Calculated properties

ferroelectric Pca2_1 Hf₀.₅Zr₀.₅O₂(001) film sandwiched between V-terminated VN(111) electrodes under short-circuit conditions, 8 cation planes thick, ordered alloy, rock-salt VN strained to fit the film, abrupt single-domain model, polarization counted from cubic fluorite
functional: PBEsol on r2SCAN+rVV10 geometries
remark: the same calculation in r2SCAN+rVV10 missed its lab check; includes any change in the interface's bonding
electron barrier change ΔΦn upon polarization switching (away from the electrode minus toward it): -0.30 eV